Simulation summary

crystal & space group & system & theory & remark & density of states N(E) averaged over approximately E$_{F}$ ± 0.2 eV [states/eV per atom] \\
\hline
D022 VAl3 & I4/mmm & (100) surface, 3.8 Å film & r²SCAN & - & 1.060 \\
Tl & - & (0001) film, about 14 Å thick & LDA & - & 0.535 \\
MnP-type NiSi & Pnma & (100) surface, 10.4 Å film & LDA & - & 0.398 \\
Mg$_{3}$Cd & - & (10$\bar{1}$1)-oriented slab, ~7 Å thick, outermost Cd replaced by Au & PBEsol & doubtful: the k-mesh, or the interpolation on it, may be too coarse & 0.492 \\
Sc2Ni2Sn & P4/mbm & (100) surface, 7.1 Å film & r²SCAN & - & 0.656 \\
PbGe & #216 & (110)-oriented surface, 13.6 Å thick film & LDA & doubtful & 0.242 \\
Ti$_{2}$GaSi & #26 & (010)-oriented surface, 15.3 Å thick film & PBE & - & 0.943 \\
TaNb & Pm-3m & (110) surface, 9.3 Å film & RPBE & - & 1.246 \\